* pyrite-type ZnO₂(210), a half layer of O termination above a half layer of Zn, a half layer of O, a half layer of O, a half layer of Zn, a half layer of O and O, from the bulk band edges: r2SCAN electron affinity 2.68 eV
* barium phosphide (Ba₅P₄) (Cmce), (001) surface plane, 2 Ba termination above P, from the bulk band edges: HSE06 electron affinity 0.56 eV
* O7 P2 Pt1(010) (P2₁/c), a half layer of Pt termination above O, from the bulk band edges: HSE06 electron affinity 5.20 eV
* mackinawite (FeS) (P4/nmm), (001) surface, ending in S over 2 Fe, from the bulk band edges: r2SCAN+rVV10 electron affinity 4.68 eV
* barium strontium titanium oxide (Ba₃SrTi₄O₁₂) (I4mm), (110) surface plane, a half layer of O termination above Ba₂Ti₂O₂, from the bulk band edges: r2SCAN electron affinity 3.77 eV
* CuI (P-3m1), (10-10) surface, ending in CuI over CuI, from the bulk band edges: HSE06 electron affinity 3.05 eV; vs experimental value: CuI (F-43m): electron affinity = 3 eV
* strontium vanadium oxide (SrV₂O₆) (Pnma), (001) surface plane, O termination above O and VO, from the bulk band edges: r2SCAN electron affinity 4.44 eV
* F1 Fe1 O3 Se1(100) (P2₁/c), O termination above Se, from the bulk band edges: r2SCAN+U electron affinity 5.60 eV
* magnesium tungsten oxide (Mg₃WO₆) (R3̄), (112̄0) surface plane, O termination above Mg, from the bulk band edges: HSE06 electron affinity 3.15 eV
* strontium zinc palladium fluoride (SrZnPdF₆) (P312), (101̄1) surface plane, F termination above F and Pd, from the bulk band edges: r2SCAN electron affinity 4.38 eV
* strontium chlorapatite (Sr₅(PO₄)₃Cl), (101̄0) surface plane, a half layer of Sr termination above 2 O, from the bulk band edges: HSE06 electron affinity -0.90 eV
* silver aluminum sulfide (AgAl₅S₈) (F4̄3m), (110) surface plane, S (out of AlS₂) termination above AlS (out of AlS₂) and AgAl₃S₄, from the bulk band edges: r2SCAN electron affinity 3.90 eV